Compound & Case & Method & Result \\
\hline
gaseous 4-MeOC6H4NH2⁺ & doublet, cation of: 4-methoxyaniline & ωB97X-D3(BJ) & shortest C-O bond length 1.314 Å; longest C-O bond length 1.441 Å \\
gaseous CF3CH2OCF2CHF2⁺ & doublet, cation of: 1,1,2,2-tetrafluoroethyl 2,2,2-trifluoroethyl ether & ωB97X-D3(BJ) & shortest C-O bond length 1.290 Å; longest C-O bond length 1.460 Å \\
gaseous PhCOOH & name: benzoic acid & ωB97X-D3(BJ) & shortest C-O bond length 1.208 Å; longest C-O bond length 1.354 Å; O-H bond length 0.970 Å; shortest C-C bond length 1.393 Å; longest C-C bond length 1.494 Å; C-H bond length 1.093 Å \\